DFT results

HISS gives V_O with 2 added F near the a-HfO2/a-In3GaZn2O8 interface (6.4 Å from interface 1 on the amorphous In3GaZn2O8 side) (remark: one site in one model; a lower structure may be missing; not checked against measurements) a binding energy against dissociation into 2 free F atoms (positive = bound), at EF = EV of amorphous In3GaZn2O8 of 1.79 eV, an EB (positive = exothermic binding) from 2 atomic F, midgap EF in a-In3GaZn2O8 of 4.97 eV and an E_bind(2 F) referenced to free atoms, positive for binding, at EF = EC of a-In3GaZn2O8 of 8.16 eV.
r²SCAN+rVV10 predicts that perovskite-type SrTiO3 in which hafnium replaces 5 of the titanium atoms in 8 formula units (one SQS realization, zero-stress geometry, s.g. P1) (remark: not checked against measurements) has an effective co-ordination number of titanium of 5.6, a largest titanium shift from the ideal position of 0.14 Å, an average Hf bond length of 2.066 Å, a shortest bond distance involving hafnium of 2.033 Å, an effective co-ordination number of hafnium of 6 and a largest hafnium shift from the ideal position of 0.03 Å.
transition-state theory with Eckart tunneling on ωB97M-V//ωB97X-D3(BJ) predicts that the protonolysis reaction MoCl4 + HN(CH3)2 → Mo(N(CH3)2)Cl3 + HCl in the gas phase (remark: this method missed its lab check on rates) has a decadic logarithm of the reaction rate constant in cm³ per molecule per second at 100 °C in the high-pressure limit of -18.4, a decadic logarithm of the reaction rate constant in cm³ per molecule per second at 200 °C in the high-pressure limit of -17.4, a decadic logarithm of the reaction rate constant in cm³ per molecule per second at 300 °C in the high-pressure limit of -16.8 and a decadic logarithm of the reaction rate constant in cm³ per molecule per second at 400 °C in the high-pressure limit of -16.2.
B2GP-PLYP-D3(BJ)//ωB97X-D3(BJ) gives the gas-phase dissociation CoCl(CO)2 → Co(CO)2 + Cl (remark: not checked against measurements; the double hybrid and the other functionals disagree; spin-contaminated) a ΔE_diss(0 K) of 2.97 eV.
r²SCAN+rVV10//rev-vdW-DF2 gives the reaction Ni(CO)* → Ni* + CO* on Ni/Si-terminated NiSi(111) precovered with 13.0 Si per nm² (slab cell with a surface area of 1.16 nm²) (remark: this method puts whole depositions too far uphill) an energy change of the surface reaction, each species adsorbed on its own of 1.12 eV.
rev-vdW-DF2 predicts that the surface dissociation step C2H2(ad) → 2 CH(ad) on rhodium(111) (remark: not checked against measurements) has an energy change of the surface reaction, each species adsorbed on its own of -0.46 eV.
r2SCAN meta-GGA gives an H atom (of a hydroxyl; nearest O at 0.967 and 2.04 Å; its O has Zn at 2.11 Å (which has 4 O), In at 2.22 Å (4 O), In at 2.26 Å (7 O)) at interstitial H (charge -1; as a hydroxyl; nearest metals Ga at 2.4 Å, In at 2.5 Å, In at 2.6 Å, Zn at 2.7 Å and In at 3.0 Å) in amorphous InGaZnO_x (In/Ga/Zn molar ratio 2/1/1) (remark: such values missed their lab check, which had only other elements; a learned potential made the glass; it may ionize in a larger cell; metals trap two of the electrons, and in HSE06 such forms are almost never as stable as charge +1) a ²H quadrupole coupling constant C_Q of 0.288 MHz and an electric field gradient asymmetry parameter of 0.04.
r²SCAN+rVV10 gives P42/nmc tetragonal Hf0.5Zr0.5O2:(Sc,F), Sc on 6.25% of cation sites, F on 3.12% of anion sites (unstressed, disorder represented by a single Hf15Zr15Sc2O62F2 quasirandom cell) (remark: this method missed its lab check; the cell is held, and may deform if free) a mean static dielectric constant at fixed strain of 57.1, a lowest principal low-frequency permittivity at constant strain, electronic plus ionic of 18.4, a median principal value of the static relative permittivity tensor, constant strain of 73.0 and an ε_max^S (static, largest principal value) of 80.0.
HSE06 hybrid DFT gives missing O atom with F added, near the boundary of amorphous SiO2 on amorphous InGaZnO4 (1.2 Å from interface 2 on the amorphous InGaZnO4 side) (remark: one site in one model; includes a wider rearrangement of the stack; a lower structure may be missing; not checked against measurements) a passivation reaction energy at the midgap Fermi level of amorphous InGaZnO4, chemical potential set by F2 molecules (negative if exothermic) of -3.64 eV and a ΔE_pass for HF → passivated defect + 1/2 H2, EF at midgap of a-InGaZnO4 (negative = exothermic) of -0.73 eV.
r²SCAN+rVV10 gives an O atom (bonded to C; one of 3 alike) of intact adsorbed Mo(CO)6 on pristine RuAl (110) facet (adsorbate coverage of 1.00 per nm²) (remark: at best metastable, as a reacted form is lower) a bond distance R(O–C) of 1.14 Å and a vertical distance above the highest heavy atom of the adsorbate-free surface of 4.6 Å.
PW6B95-D3(BJ)//ωB97X-D3(BJ) gives the pre-reaction complex of the gas-phase insertion HfCl4 + SiCl2 → Hf(SiCl3)Cl3 (2S+1 = 1) (remark: not checked against measurements) a 298 K enthalpy referenced to the isolated reactants of -76.8 kJ/mol.
transition-state theory on HSE06-D3(BJ)//r²SCAN+rVV10 gives the reaction AlMe2(OiPr) → AlC5H13O(H)* (in which the surface's O-H bond parts, with what it took from the surface in brackets; AlMe2(OiPr) = isopropoxodimethylaluminium) on amorphous Al2O3 with 7.2 OH/nm² (surface cell area 1.11 nm², p = 10 Pa) (remark: r2SCAN+rVV10 missed its lab check on sticking probabilities; includes a surface proton's move; no saddle was found; one patch of a glass that a learned potential made; the product can fall back, so it assumes a further step that takes 1 s; the slab has a lower form) a log10(r_net / s⁻¹) per site at 150 °C, competing reactions neglected of 1.0, a log10(r_net / s⁻¹) per site at 250 °C, competing reactions neglected of 0.9, a log10(r_net / s⁻¹) per site at 350 °C, competing reactions neglected of 0.9 and a log10(r_net / s⁻¹) per site at 450 °C, competing reactions neglected of 0.7.
r²SCAN+rVV10 gives layered hexagonal Al0.75Sc0.25N co-doped with 2.08 cat% Ca and 2.08 cat% Zr, held flat (unstressed, disorder represented by a single Al34Sc12ZrCaN48 quasirandom cell) (remark: the same calculation in HSE06 missed its lab check) a calculated Eg (counting any defect levels) of 2.20 eV.
r2SCAN meta-GGA gives a Ga atom (bonded to 5 O; to 4 O without the defect; 3.82 Å from the defect) at an O vacancy holding one H (charge -1; as H on metal; the missing O was bonded to 1 In and 2 Ga; nearest metals Ga at 1.4 Å, In at 1.9 Å, Ga at 2.1 Å, In at 3.4 Å and Ga at 3.5 Å) in amorphous InGaZnO_x (In/Ga/Zn molar ratio 1/4/1) (remark: not checked against measurements; a learned potential made the glass; metals trap two of the electrons, and in HSE06 such forms are almost never as stable as charge +1; without the cell's charged background, about 0.2 eV higher per unit of positive charge; with the core hole its sign may differ) an initial-state Ga 1s core-level binding energy shift relative to the Ga average in the defect-free film of -0.02 eV and an initial-state Ga 1s core-level binding energy shift relative to the same atom in the defect-free structure of -0.18 eV.
DFT (PBEsol) gives SrTiO3 perovskite ((111) film clamped to the lattice of SrIrO3, space group Cc, pseudocubic axes a ≤ b ≤ c, single domain at 0 K and fixed strain) (remark: the same calculation in r2SCAN+rVV10 missed its lab check; functionals disagree over twofold along one direction; functionals disagree on how polar it is; the cell is polar, so this may be a frozen ferroelectric's response; its symmetry isn't settled; omits the quantum motion that keeps real SrTiO3 non-polar) a lowest principal static dielectric constant of 119, a middle principal value of the diagonalised static permittivity tensor of 164 and an ε_static (largest eigenvalue) of 433.
r²SCAN+rVV10 predicts that free-standing 2H-MoSe2 ML with Ta at one Mo site and an H atom adsorbed beside it (remark: the same atoms are lower as another defect; such values missed their lab check) has a (1-/0) thermodynamic transition level above the valence band edge of 1.67 eV, a (1-/0) thermodynamic transition level below the conduction band edge of -0.10 eV and a (0/-1) charge transition level relative to the vacuum level of -3.91 eV.